DFT results

At the PBEsol level, the (100) B₅As₃Sb₂ surface in C2 (t_film = 15.7 Å) shows a surface energy of 1.66 J/m².

According to HSE12, the (010) surface of VNbO4 in C2/c (10.0 Å film) has a net moment of 0.33 μB per atom.

At the LDA level, a two-dimensional (2D) nanosheet of WMoS₃Se in Pm (1 ML) (remark: doubtful) shows an ionization potential of 6.13 eV.

According to r2SCAN, a neutral vacant Hf site (next to 3 S and 3 Se) in a sheet of Hf₂S₃Se (relative to the pure elements, supercell of 36 atoms) has a defect formation energy of 8.42 eV.

According to r²SCAN+rVV10, vanadium-site La in VPd₃ in Pm3̄m (1 out of 8) (remark: doubtful) has a net spin moment of the cell of 10.27 μB.

According to HSE06, Cd-site Na in Cu₂CdGeS₃Se in Cm (1 out of 4) has a calculated widest gap near the Fermi level of 1.507 eV and a calculated gap between filled and empty levels of 0.000 eV.

At the PBEsol level, a neutral vacant Al site (next to 6 Al, 4 Rh and 4 Ru) in RuRh₂NiAl₄ in P4mm (supercell size: 32 atoms) shows a density of states within about 0.4 eV of the Fermi level of 0.427 states/eV per atom.

At the r2SCAN level, the (100) SrAuP surface in Immm (t_film = 4.3 Å) shows a mean distance to the nearest neighbour of 2.566 Å, a distance between the film's outermost nuclei of 2.532 Å and a shortest distance between two atoms of 2.277 Å.

At the BLYP+SOC level, the (101̄0) UPtSn surface in P6̄2m (t_film = 12.6 Å) (remark: doubtful: it includes the strain energy of another functional's geometry) shows a surface energy of 0.61 J/m².

At the rev-vdW-DF2 level, Nb₂CSi in P6₃/mmc shows a density of states within about 0.2 eV of the Fermi level of 0.351 states/eV per atom.

At the HSE06 level, the (112̄0) RbMnVBr₆ surface in P312 (t_film = 13.3 Å) shows a largest spin moment on one atom of 4.654 μB.

At the r2SCAN level, the (100) ZnSeF surface in C2 (t_film = 6.8 Å) shows an ionization potential of 6.65 eV.